| compound | case | theory | remark | electric quadrupole coupling constant C_Q of the O-17 nucleus [MHz] |
|---|---|---|---|---|
| amorphous In-Ga-Zn-O (In:Ga:Zn = 3:1:2) | O atom (bonded to 1 In, 1 Ga and 1 Zn at 1.87 to 2.16 Å), defect-free, quenched sample 6 | r²SCAN with semicore states | such values missed their lab check; a learned potential made the glass | 3.01 |